DFT results

At the PBEsol0 level, CdHg6Te7 (R3m, No. 160) shows a volume per atom of 33.8 Å³/atom.
At the PBEsol level, VCu2Pd (I4/mmm, No. 139) shows a volume per atom of 12.5 Å³/atom.